Simulation summary

(10-10) Ag2 Al1 In1 Sc4 surface (R-3m), film thickness 7.0 Å
functional: DFT-LDA
remark: doubtful: it includes the strain energy of another functional's geometry
surface energy σ: 1.56 J/m²

As1 Fe1 Se1 (P2_1/c)
functional: MACE-MPA-0 (machine-learned potential)
mean atomic volume: 15.8 Å³ per atom